Computed values

HSE06-D3(BJ)//r2SCAN+rVV10 gives the etch step (*Ge)(*GeH)2Ge(NH2) + HCl(g) → (*Ge)(*GeH)GeCl(NH2) + *GeH2 (HCl breaking the Ge-Ge chain bond) on Ge(110), with one H on each top Ge atom (1.36 nm² cell) (remark: r2SCAN+rVV10 missed its lab check on barriers; a higher saddle may lie on the way; a proton is already shared or passed in the adsorbed state) an activation energy from the adsorbed state of 2.11 eV.

harmonic transition-state theory on rev-vdW-DF2 predicts that the reaction SiH2I2* → SiHI2* + H* on Si-terminated MnP-type RhSi(011) (axes b < a < c) precovered with 8.8 Cl per nm² (1.58 nm² cell) (remark: this method missed its lab check on clean surfaces' barriers; any barrier to entering the layer is left out; no saddle, and the path may rise further) has a common logarithm of the reaction probability per surface collision from the gas phase at 300 °C, layer blocking not included of -3.0.

RPBE on rescaled r2SCAN geometries gives a free-standing 1.91 nm thick (111) film of TaN (space group Fm-3m) (15 atomic layers, both faces Ta-terminated) a N(EF) of 0.441 states/(eV atom).

r2SCAN+rVV10 predicts that the removal of one surface atom as WO2Br2(g) on initially clean monoclinic WO₃(001) with 2.8 HBr per nm² adsorbed (1.08 nm² cell) (remark: not checked against measurements; an upper bound) has a lowest-energy removal cost among the sites examined, any ligands taken off the surface of 4.25 eV.

r2SCAN with a full core hole predicts that an O atom (neighbours In at 2.17 Å (which has 6 O), In at 2.18 Å (4 O), In at 2.21 Å (6 O), In at 2.25 Å (5 O); 2.41 Å from the defect) at an O vacancy (charge 0; the missing O was bonded to 4 In; nearest metals In at 1.9 Å, In at 1.9 Å, In at 2.3 Å, In at 2.4 Å and In at 3.8 Å) in amorphous In-Zn oxide (In:Zn = 5:1) (1 eV broadening, energy scale calibrated to ZnO's measured peak) (remark: such values missed their lab check; a learned potential made the glass; it may ionize in a larger cell) has an oxygen K-edge photoabsorption onset (defined by σ reaching 0.25 Mb) of 531.38 eV, a centre of gravity of the oxygen K-edge X-ray absorption spectrum over 528–548 eV of 537.95 eV, a photon energy of the 1st of 2 absorption maxima at the oxygen K edge of 534.3 eV and a hν at the 2nd of 2 O K-edge absorption maxima of 537.6 eV.

hybrid DFT (HSE06) predicts that manganese on the titanium site (Mn_Ti) in anatase (TiO₂) (charge +1, spin 2, about Cs symmetry, nucleus: Ti with 6 O at 1.91 to 1.99 Å, 3.0 Å from the atom with the most spin) (remark: hardly checked against measurements for such a metal; a lower, rearranged state exists; a state with opposed spins is lower; the ground state is unsure) has a ⁴⁷Ti Fermi contact term a_iso of -1.23 MHz and a dipolar hyperfine constant T for ⁴⁷Ti (A∥ = a_iso + 2T) of -0.19 MHz.

r2SCAN+rVV10//rev-vdW-DF2 gives the reaction Ir(C2H4)2(acac)* → Ir(CH3C(O)CC(CH3)O)(C2H4)2* + H* on Ir(211) precovered with 2.2 Si per nm² (1.82 nm² cell, acac: acetylacetonate) (remark: the same calculation in rev-vdW-DF2 missed its lab check on clean surfaces' barriers; an adsorbed state may be short-lived) an activation energy (Ea) relative to the adsorbed reactant state of 0.54 eV.

DFT (r2SCAN) predicts that a Ga atom (neighbours O at 1.82, 1.83 and 1.86 Å; H at 1.61 Å; nearest metal Ga at 3.02 Å; 1.61 Å from the defect) at an O vacancy holding one H (charge +1; as H on metal; the missing O was bonded to 1 In and 2 Ga; nearest metals Ga at 1.7 Å, In at 2.1 Å, Ga at 2.3 Å, Ga at 3.2 Å and Ga at 3.4 Å) in amorphous In-Ga oxide (In:Ga = 1:5) (remark: not checked against measurements; a learned potential made the glass; without the cell's charged background, about 0.2 eV higher per unit of positive charge; with the core hole its sign may differ) has a Ga 1s binding energy shift in the initial-state approximation, relative to the Ga mean in the pristine film of 0.71 eV and a ΔEB(Ga 1s, initial state) with respect to the same site in the defect-free cell of 0.65 eV.